[r2SCAN+rVV10] non-crystalline Si0.62Ca0.29Zr0.09O1.71 (remark: a learned potential made the glass; this method failed its lab check; its conductivities tend to be low): harmonic Allen-Feldman heat conductivity at room temperature = 0.782 W m⁻¹ K⁻¹, Dth at room temperature = 0.410 mm²/s